Simulation summary

diamond cubic Si in Fd-3m, As on Si's site next to a vacancy of Si, charge 0, spin 1/2, about Cs symmetry, nucleus: Si with 4 Si at 2.34 to 2.38 Å, 5.91 Å from the atom with the most spin, mean of 2 alike by DD-PBE0 on HSE06 geometries (remark: the isotropic part lacks core polarization) → isotropic ²⁹Si hyperfine parameter A_iso -15.8 MHz, ²⁹Si anisotropic HFCC A_aniso (A∥ = A_iso + 2A_aniso) -3.32 MHz